Computed values

crystal	space group	case	functional	remark	A_iso(¹⁷⁷Hf) [MHz]	axial part (A∥ − A_iso)/2 of the ¹⁷⁷Hf hyperfine tensor [MHz]
monoclinic HfO2	P21/c	La on Hf's site next to W on Hf's site, charge 0, spin 1/2, about C1 symmetry, nucleus: Hf with 7 O at 2.04 to 2.22 Å, 3.38 Å from the atom with the most spin	r²SCAN on HSE06 geometries	hardly checked against measurements for such a metal; the isotropic part lacks core polarization	25.5	0.71